DFT results

With PW6B95-D3(BJ)//ωB97X-D3(BJ), we obtain for an intermediate of the gas-phase ligand exchange Pt(MeCp)(CH3)3 + AlH(CH3)2 → PtH(MeCp)(CH3)2 + Al(CH3)3 (on the singlet surface, new bonds made with the old ones still present) (remark: not checked against measurements) a 298 K enthalpy referenced to the isolated reactants of -30.4 kJ mol⁻¹.
Calculations on a free-standing 1.13 nm thick (110) film of MoSi2 (I4/mmm) (5-atomic-layer-thick film) with PBEsol on rescaled r2SCAN geometries (remark: this method missed its lab check on elements' work functions) yield a work function of 4.23 eV.
Calculations on the dissociation of adsorbed PF into adsorbed F and P on Rh(111) with harmonic transition-state theory on optB88-vdW//rev-vdW-DF2 (remark: the same calculation in rev-vdW-DF2 missed its lab check on barriers) yield a lg(k_fwd/s⁻¹) at 200 °C of 3.5, a lg(k_fwd/s⁻¹) at 300 °C of 5.2, a lg(k_fwd/s⁻¹) at 400 °C of 6.4 and a base-10 logarithm of the per-site reverse rate constant in s⁻¹ at 300 °C and unit coverages of 8.9.
Calculations on the Si-terminated C54-TiSi2(111) surface with one Si atom at 4.4 Å depth replaced by Ti (lattice parameters a < b < c) with r2SCAN+rVV10 on rescaled rev-vdW-DF2 geometries (remark: the same calculation in rev-vdW-DF2 missed its lab check on pure metals; the clean surface is partly reconstructed) yield a substitutional formation energy E_form (Ti supplied by solid titanium, Si removed to solid silicon) of 0.75 eV.
Calculations on bis(acetylacetonato)dioxomolybdenum adsorbed on amorphous TiO2 with 4.1 OH per nm² (1.46 nm² cell) with r2SCAN+rVV10 (remark: a lower, reacted state exists; one patch of a glass that a learned potential made) yield a closest O···Ti contact, O of the molecule to Ti of the surface of 2.19 Å, a closest O···H contact, O of the molecule to H of the surface of 1.89 Å and an adsorbate net charge from Bader analysis of 0.07 e.
With r2SCAN on HSE06 geometries, we obtain for Al on the Hf site in monoclinic HfO2 (P2_1/c) (charge +1, spin 1, about C1 symmetry, nucleus: O with 3 Hf at 2.03 to 2.18 Å, 2.71 Å from the atom with the most spin) (remark: a lower, rearranged state exists; in a test radical the isotropic part was over 25% off the all-electron value) an a_iso(¹⁷O) of -7.39 MHz and a uniaxial hyperfine constant b of the oxygen-17 nucleus (A∥ = a + 2b) of -5.79 MHz.
Calculations on a free-standing 0.64 nm thick (100) film of Mo2N (I4_1/amd) (conduction along [001] at 300 K, 3 atomic planes thick) with PBEsol + non-self-consistent spin-orbit coupling on rescaled r2SCAN geometries (remark: not checked against measurements) yield a ballistic Landauer conductance per width of 4.85 G₀/nm, a ballistic conductance per unit cross-sectional area of 0.593 ×10¹⁵ S/m², a ratio of ballistic conductance per cross-sectional area to that of the bulk of 0.675 and a bulk-normalized conductivity (CRTA, same τ as bulk) of 0.404.
With ωB97M(2)//PBE0-D3(BJ), we obtain for the gas-phase reaction SiH3Ph → SiH2 + C6H6 (remark: not checked against measurements) a ΔH‡_298K for a single step of 284.0 kJ mol⁻¹.
Calculations on the reaction Sc(CH3)* + F* + Al(CH3)3(g) → Sc(CH3)2* + AlF(CH3)2(g) at a top Sc atom (originally bonded to 6 F) on sixfold-coordinated site on ScF3(100) (lateral cell area of 1.62 nm²) with ωB97M-V//r2SCAN+rVV10 (remark: not checked against measurements) yield a reaction energy of the ligand's uptake of 0.77 eV.
Calculations on the gas-phase dissociative ionization e⁻ + C2HF3 → CHF=CF⁺ + F + 2 e⁻ (parent molecule: trifluoroethylene) with PBE0-D3(BJ)//ωB97X-D3(BJ) (remark: a ground state's spin is unsure) yield a minimum energy thermochemically required for the reaction at 0 K of 15.21 eV.
With RPBE on r2SCAN geometries, we obtain for amorphous Ru37Ta37N26 with one tantalum atom removed (arithmetic mean over sites) (remark: not checked against measurements; a learned potential made the glass; only 2 sites gave a value; sites were chosen for an easy hop of the host's atom) an E_f (vs. bulk Ta) of 2.23 eV.
Calculations on the gas-phase dissociative ionization e⁻ + Ni(OMe)2 → Ni(OMe)⁺ + OCH3 + 2 e⁻ with B2GP-PLYP-D3(BJ)//ωB97X-D3(BJ) (remark: not checked against measurements) yield a minimum energy thermochemically required for the reaction at 0 K of 11.62 eV.
Calculations on the band of the Si-H stretch of SiH bonded to two C and Si (one mode per cell) at the reacting site before the step C2H2(g) → C2H2* (at the two atoms of one dimer (bare Si and bare Si)) on otherwise H-covered 3C-SiC(001)-2×1 (lateral cell size 1.5 nm²) with rev-vdW-DF2 yield a harmonic frequency of 2141 1/cm.
With r2SCAN+rVV10, we obtain for one Ar atom in amorphous Si36F8O68 representing fluorosilicate glass (SiOF) with 7 at.% F (saddle-point configuration at one amorphous cell's bottleneck, nearest atom 2.44 Å from the bottleneck center in the gas-free matrix, minimum penetrant–matrix distance Ar–F 2.76 Å) (remark: the glass is a bond-switching model) a Bader charge on Ar of 0.00 e, a maximum atomic displacement of the glass of 0.33 Å and an E_strain (glass) of 0.16 eV.
Calculations on a threefold-coordinated As with a dangling bond, bonded to one As, one Ga and one In, near the interface of Al2O3 on the As-terminated In0.5Ga0.5As(001) surface (1.4 Å into the In0.5Ga0.5As from interface 2, the lower As-terminated (001) face of In0.5Ga0.5As against Al2O3, total charge +1, reaction: As-H + H in a bond of the channel → bare As + H2) with r2SCAN + harmonic transition-state theory (remark: one path at one site in one model; the bonds that change differ from those named; more than one step, with one saddle converged; the reactants have a lower arrangement; only H's modes are counted, with one too many at the saddle; no tunnelling; not checked against measurements) yield a forward H/D kinetic isotope effect at 125 °C of 1.4 and a forward H/D kinetic isotope effect at 400 °C of 1.1.
With RPBE, we obtain for C on Ge's site next to interstitial H in diamond-cubic Ge (Fd-3m) (at the measured lattice, charge -1, C3v symmetry, local vibrational mode: the highest of 4, mainly a stretch of C-H) a harmonic vibrational frequency (64-site supercell, single k-point) of 2815 1/cm.
With r2SCAN + T-matrix and Boltzmann transport, we obtain for Sn on the Mg site in MgO ([defect] = 1×10²⁰ cm⁻³, q = +2, ignoring scattering from mobile carriers) (remark: this method missed its lab check on dopants that give free carriers; the defect's scattering is probably a little low) a reduction in lattice thermal conductivity at 300 K of 28 % and an added lattice thermal resistivity Δ(1/κ_L) at 300 K of 7.3 m K/kW.
With DFT (r2SCAN), we obtain for an O atom (bonded to 2 In and 1 Ga; to 2 In and 2 Ga without the defect; 1.82 Å from the defect) at an O vacancy holding one H (charge +1; as H on metal; the missing O was bonded to 2 In and 2 Ga; nearest metals In at 2.2 Å, Ga at 2.4 Å, Ga at 2.4 Å, In at 2.8 Å and Ga at 3.4 Å) in In-Ga-O in the amorphous phase (In:Ga at. ratio 1:1) (remark: not checked against measurements; a learned potential made the glass; without the cell's charged background, about 0.2 eV higher per unit of positive charge; with the core hole its sign may differ) an initial-state O 1s core-level binding energy shift relative to the O average in the defect-free film of 0.52 eV and an initial-state contribution to the O 1s binding energy shift, referenced to the same atom with no defect present of -0.04 eV.
Calculations on an I atom (bonded to Al of the surface) of reacted TiI4 (split into I3Ti (on Al and O) and I (on Al)) on clean (0001)-oriented α-Al2O3 surface (coverage 0.73 × 10¹⁴ cm⁻²) with r2SCAN ΔSCF on r2SCAN+rVV10 geometries (remark: not checked against measurements; other products may be lower) yield a core-level I 3d5/2 binding-energy shift (relative to I bonded to Ti in gaseous titanium tetraiodide) of -2.58 eV, an initial-state part of the I 3d5/2 shift (relative to I bonded to Ti in gaseous titanium tetraiodide) of -2.34 eV and a final-state (screening) part of the I 3d5/2 shift (relative to I bonded to Ti in gaseous titanium tetraiodide) of -0.24 eV.
With LAK on r2SCAN geometries, we obtain for an O vacancy holding one H (charge 0; as H on metal; the missing O was bonded to 1 In, 1 Ga and 1 Zn; nearest metals Zn at 1.9 Å, In at 2.3 Å, Ga at 3.2 Å, In at 3.7 Å and In at 3.8 Å) in underdense amorphous InGaZnO4 of density 5.24 g/cm³ (remark: not checked against measurements; a learned potential made the glass; it may ionize in a larger cell; this form is never the stable one in HSE06) a standard deviation σ of the entire In, Ga and H hyperfine pattern in ESR of 319.9 mT, a root-mean-square width of the entire electron spin resonance spectrum arising from indium, gallium and hydrogen hyperfine interactions (neglecting the nucleus that broadens it most) of 90.5 mT and a spin-density participation ratio normalised to a cell of about 170 atoms of 0.115.
Calculations on the gas-phase dissociation nOctSH → CH2CH2CH2CH2CH2CH2SH + C2H5 (parent molecule: 1-octanethiol) with ωB97M-V//ωB97X-D3(BJ) (remark: not checked against measurements) yield a bond cleavage energy at 0 K of 3.74 eV.
Calculations on MoOF4 adsorbed on a full inhibitor layer of (dimethylamino)trimethylsilane (bound by SiMe3(NMe2) + H* → SiC3H9* + C2H7N; 2.8 per nm²), less one molecule per cell, on OH-terminated amorphous SiO2 (4.1 OH nm⁻²) (lateral cell area: 1.45 nm²) with HSE06-D3(BJ)//r2SCAN+rVV10 (remark: not checked against measurements; one patch of a glass that a learned potential made; the slab has a lower form) yield an E_ads of the molecule (negative = bound) of -0.79 eV.
Calculations on Ag substituting for one Mo atom in the outermost plane of stepped Mo(321) with rev-vdW-DF2 (remark: this method missed its lab check on pure metals) yield a substitutional formation energy E_form (Ag supplied by solid silver, Mo removed to solid molybdenum) of -0.22 eV and a solute segregation energy (zero at the corresponding site 4.0 Å deep, negative where this site is more stable) of -2.04 eV.
With a collision-limit estimate on ωB97M-V//PBE0-D3(BJ), we obtain for the gas-phase reaction HfI → Hf + I (remark: not checked against measurements; spin-orbit coupling is treated only roughly) a log10 k_∞ (s⁻¹), upper bound, 200 °C of -17.8, a log10 k_∞ (s⁻¹), upper bound, 300 °C of -12.2 and a log10 k_∞ (s⁻¹), upper bound, 400 °C of -8.3.
With r2SCAN-D4//ωB97X-D3(BJ), we obtain for an intermediate in the gas-phase exchange of ligands between WF6 and BCl3 to give WClF5 and BCl2F (on the singlet surface, new bonds made with the old ones still present) (remark: not checked against measurements) a 298 K enthalpy referenced to the isolated reactants of 55.5 kJ mol⁻¹.
With HSE06 (partly with r2SCAN force constants) + T-matrix and Boltzmann transport, we obtain for Ce on Al's site in wurtzite AlN (P63mc) (charge +1, no free-carrier scattering, 1e20 defects/cm³, averaged over directions) (remark: the same calculation in r2SCAN missed its lab check on dopants that give free carriers; the defect's scattering is probably a little low) a phonon thermal conductivity at 200 K of 138 W/m-K, a phonon thermal conductivity at 400 K of 91.7 W/m-K and a phonon thermal conductivity at 600 K of 68.7 W/m-K.
With transition-state theory on r2SCAN+rVV10, we obtain for the reaction [C5H4N]* + Ru(dmbd)(CO)3 → [C5H4N]Ru(dmbd)(CO)2* + CO (Ru(dmbd)(CO)3 = tricarbonyl(2,3-dimethylbutadiene)ruthenium) at a full inhibitor layer of pyridine (bound by pyridine → C5H4N* + ½ H2; 4.5 per nm²), less one molecule per cell, on TiN (100), bare (cell footprint 1.78 nm², gas pressure set to 10 Pa) (remark: not checked against measurements; from a constrained structure, not a true saddle; its electronic state is in doubt; with estimated vibrations) a log10 of the frequency factor for reaction of the adsorbed molecule in s⁻¹ at 250 °C of 11.8 and a log10 of the rate constant from the adsorbed state in s⁻¹ at 250 °C of -26.7.
With ωB97M-V//ωB97X-D3(BJ), we obtain for the gas-phase release of a singly charged oxygen cation from HfOF⁺ to form HfF (remark: not checked against measurements) a ΔE_diss(0 K) of 13.08 eV.
With PBEsol ΔSCF on r2SCAN geometries, we obtain for Sb on Si's site next to interstitial N in diamond cubic Si (Fd-3m) (charge +2, atom: N with 3 Si at 1.70 to 1.79 Å, part of the defect) (remark: such values missed their lab check; one k-point can split like atoms by about 0.3 eV) a N 1s XPS chemical shift vs. N on the Si site (q = -1) of 0.83 eV.
Calculations on RhSi (001) (Pnma) (outer planes as cut: Si/Si/Rh/Rh at depths of 0.0/0.7/1.7/2.3 Å, axes: 5.6 × 3.1 × 6.4 Å) with RPBE//rev-vdW-DF2 (remark: not checked against measurements) yield a surface energy σ (at mid-range chemical potentials) of 1.96 J m⁻².
With PBE0-D3(BJ)//ωB97X-D3(BJ), we obtain for the electron-impact fragmentation of ZrCl3(OSiH3) gas into the cation ZrCl2(OSiH3)⁺ and the atomic anion Cl⁻ (remark: not checked against measurements) a minimum energy thermochemically required for the reaction at 0 K of 8.69 eV.
With LAK + Boltzmann transport with a constant mean free path, we obtain for LaPtAl (Pnma) (crystal structure from r2SCAN, cell edges b, a, c in order of increasing length) (remark: the same calculation in r2SCAN missed its lab check; the mean Hall coefficient's sign depends on the scattering that is assumed) an ordinary low-field Hall coefficient R_H for B ∥ a at 295 K (negative for electrons) of -0.582 ×10⁻¹⁰ m³/C, a low-field ordinary Hall constant at 295 K for a field applied along the b direction (positive if hole-like) of -14.3 ×10⁻¹⁰ m³/C, an ordinary part of the weak-field Hall coefficient at 295 K for H//c (R_H < 0 if electron-like) of -1.53 ×10⁻¹⁰ m³/C and an ordinary R_H at 295 K (low-field limit, directional average, negative if electron-like) of -5.46 ×10⁻¹⁰ m³/C.